Simulation summary

hydroxylated cubic bixbyite Y2O3(111) (initial bridging OH density 3.1 nm⁻²) at an adsorbed HCl coverage of 2.1 nm⁻², removal of one surface atom as H2O(g), 1.94 nm² surface cell / RPBE//r2SCAN+rVV10 (remark: not checked against measurements; a rebuilt layer, which a real surface needn't reach; an upper bound) / minimum removal energy over the sites sampled, any ligands coming from the surface: 1.54 eV
HCl-covered Ge(100), 6.3 molecules/nm² adsorbed on the clean p(2×2) buckled-dimer reconstruction, removal of one surface atom as GeCl2(g), 1.28 nm² surface cell / r2SCAN+rVV10 (remark: not checked against measurements; a rebuilt layer, which a real surface needn't reach; an upper bound) / minimum removal energy over the sites sampled, any ligands coming from the surface: 1.84 eV
diamond(100)-(2×1), with one H on each dimer atom, after replacing 4.0 H per nm² by Br, removal of one surface atom as CBr(g), 1.01 nm² surface cell / RPBE//r2SCAN+rVV10 (remark: not checked against measurements; an upper bound) / minimum removal energy over the sites sampled, any ligands coming from the surface: 8.12 eV
Br adsorbed on clean W(110), coverage 3.5 nm⁻², removal of one surface atom as W(g), 0.85 nm² surface cell / RPBE//r2SCAN+rVV10 (remark: not checked against measurements; an upper bound) / minimum removal energy over the sites sampled, any ligands coming from the surface: 8.70 eV
4H polytype SiC(11-20), adsorbed S coverage 7.5 nm⁻² on the initially clean surface, removal of one surface atom as Si(g), 1.07 nm² surface cell / HSE06//r2SCAN+rVV10 (remark: not checked against measurements; an upper bound) / minimum removal energy over the sites sampled, any ligands coming from the surface: 7.89 eV
S adsorbed on clean Rh(111), coverage 5.4 nm⁻², removal of one surface atom as Rh(g), 0.75 nm² surface cell / r2SCAN+rVV10 (remark: not checked against measurements; an upper bound; r2SCAN+rVV10's magnetism here may be an artefact) / minimum removal energy over the sites sampled, any ligands coming from the surface: 7.43 eV
initially bare Si(111), with adatoms and rest atoms (2×2), after adsorbing 7.8 I per nm², removal of one surface atom as SiI2(g), 1.53 nm² cell / RPBE//r2SCAN+rVV10 (remark: not checked against measurements; a rebuilt layer, which a real surface needn't reach; an upper bound) / minimum removal energy over the sites sampled, any ligands coming from the surface: 0.39 eV
initially bare InP(110), after adsorbing 2.7 I per nm², removal of one surface atom as InI(g), 1.47 nm² cell / RPBE//r2SCAN+rVV10 (remark: not checked against measurements; a rebuilt layer, which a real surface needn't reach; an upper bound) / minimum removal energy over the sites sampled, any ligands coming from the surface: 1.43 eV
pristine hexagonal-phase La2O3(0001) slab after HF adsorption at 1.7 per nm², removal of one surface atom as H2O(g), 1.20 nm² surface cell / rev-vdW-DF2//r2SCAN+rVV10 (remark: not checked against measurements; a rebuilt layer, which a real surface needn't reach; an upper bound) / minimum removal energy over the sites sampled, any ligands coming from the surface: 1.24 eV
initially bare Ru(10-10), after adsorbing 8.7 Cl per nm², removal of one surface atom as RuCl3(g), 0.92 nm² cell / rev-vdW-DF2//r2SCAN+rVV10 (remark: not checked against measurements; an upper bound; its electronic state is in doubt; r2SCAN+rVV10's magnetism here may be an artefact) / minimum removal energy over the sites sampled, any ligands coming from the surface: 7.75 eV
initially bare GaAs(110), after adsorbing 8.9 H per nm², removal of one surface atom as GaH(g), 1.35 nm² cell / rev-vdW-DF2//r2SCAN+rVV10 (remark: not checked against measurements; an upper bound) / minimum removal energy over the sites sampled, any ligands coming from the surface: 3.69 eV
initially bare CoSi2(111), ending in a Si-Co-Si trilayer, after adsorbing 8.2 O per nm², removal of one surface atom as SiO(g), 1.10 nm² cell / r2SCAN+rVV10 (remark: not checked against measurements; a rebuilt layer, which a real surface needn't reach; an upper bound) / minimum removal energy over the sites sampled, any ligands coming from the surface: 3.88 eV
rearranged bare-surface C54-TiSi2(001) with 11.5 Br atoms per nm² adsorbed, removal of one surface atom as TiBr3(g), 1.57 nm² surface cell / RPBE//r2SCAN+rVV10 (remark: not checked against measurements; a rebuilt layer, which a real surface needn't reach; an upper bound) / minimum removal energy over the sites sampled, any ligands coming from the surface: 0.56 eV
initially bare Ir(100), after adsorbing 6.8 I per nm², removal of one surface atom as Ir(g), 1.18 nm² cell / RPBE//r2SCAN+rVV10 (remark: not checked against measurements; an upper bound) / minimum removal energy over the sites sampled, any ligands coming from the surface: 6.61 eV
pristine AlN(10-10) after adsorption of 9.7 HCl/nm², removal of one surface atom as NH3(g), 0.93 nm² surface cell / RPBE//r2SCAN+rVV10 (remark: not checked against measurements; a rebuilt layer, which a real surface needn't reach; an upper bound) / minimum removal energy over the sites sampled, any ligands coming from the surface: 3.97 eV
I adsorbed on clean Nb(110), coverage 13.0 nm⁻², removal of one surface atom as NbI5(g), 0.92 nm² surface cell / rev-vdW-DF2//r2SCAN+rVV10 (remark: not checked against measurements; a rebuilt layer, which a real surface needn't reach; an upper bound) / minimum removal energy over the sites sampled, any ligands coming from the surface: 1.99 eV
O adsorbed on clean Ag(100), coverage 18.1 nm⁻², removal of one surface atom as AgO(g), 1.33 nm² surface cell / rev-vdW-DF2//r2SCAN+rVV10 (remark: not checked against measurements; a rebuilt layer, which a real surface needn't reach; an upper bound; the slab may be too thin) / minimum removal energy over the sites sampled, any ligands coming from the surface: 3.93 eV
cubic TaN(100), bare before modification, with each of 2.6 N per nm² replaced by 2 O, removal of one surface atom as TaO2(g), 0.77 nm² surface cell / rev-vdW-DF2//r2SCAN+rVV10 (remark: not checked against measurements; a rebuilt layer, which a real surface needn't reach; an upper bound; r2SCAN+rVV10's magnetism here may be an artefact; the starting surface has a lower form) / minimum removal energy over the sites sampled, any ligands coming from the surface: 8.75 eV
reconstructed, fluorinated rutile TiO2(110) surface with both terminal and bridging F, in which 5.2 O per nm² have each been replaced by 2 F, removal of one surface atom as TiF4(g), 1.15 nm² surface cell / rev-vdW-DF2//r2SCAN+rVV10 (remark: not checked against measurements; a rebuilt layer, which a real surface needn't reach; an upper bound; sensitive to the slab's thickness) / minimum removal energy over the sites sampled, any ligands coming from the surface: 2.26 eV
initially bare tetragonal SrTiO3(001), SrO-ended, after replacing 7.4 O per nm² by 2 F each, removal of one surface atom as TiF4(g), 1.21 nm² cell / r2SCAN+rVV10 (remark: not checked against measurements; a rebuilt layer, which a real surface needn't reach; an upper bound) / minimum removal energy over the sites sampled, any ligands coming from the surface: 5.62 eV
initially clean rutile GeO2(110) with 5.6 adsorbed HF molecules per nm², removal of one surface atom as GeF4(g), 1.07 nm² surface cell / RPBE//r2SCAN+rVV10 (remark: not checked against measurements; an upper bound; sensitive to the slab's thickness) / minimum removal energy over the sites sampled, any ligands coming from the surface: 1.94 eV
rearranged amorphous SiO2 with free OH groups after adsorption of 5.5 HF/nm², removal of one surface atom as SiF4(g), 1.45 nm² surface cell / HSE06//r2SCAN+rVV10 (remark: not checked against measurements; a rebuilt layer, which a real surface needn't reach; an upper bound; one patch of a glass that a learned potential made) / minimum removal energy over the sites sampled, any ligands coming from the surface: 1.06 eV
initially pristine NbN (100), with 2.6 N per nm² replaced by O, removal of one surface atom as NbO(g), 0.78 nm² surface cell / RPBE//r2SCAN+rVV10 (remark: not checked against measurements; a rebuilt layer, which a real surface needn't reach; an upper bound) / minimum removal energy over the sites sampled, any ligands coming from the surface: 5.66 eV
Cl adsorbed on clean Pd(100), coverage 3.3 nm⁻², removal of one surface atom as PdCl2(g), 1.21 nm² surface cell / r2SCAN+rVV10 (remark: not checked against measurements; an upper bound; its electronic state is in doubt; r2SCAN+rVV10's magnetism here may be an artefact) / minimum removal energy over the sites sampled, any ligands coming from the surface: 6.37 eV